gas-phase reaction Ge(NMe2)2(OiPr)2 → Ge(NMe2)2(OiPr) + OiPr; CCSD(T)//PBE0-D3(BJ) (remark: not checked against measurements); BDE_298 405.8 kJ/mol